Computed values

Formula, Case, Theory, Remark, Ionization energy [eV]
Al₂NCl, two-dimensional crystal, PBEsol+D3(BJ), -, 5.36
As₂Se₃, two-dimensional crystal, DFT-r2SCAN, doubtful: it relaxed to a cell whose proportions differ from the given one's by over 8%, 5.75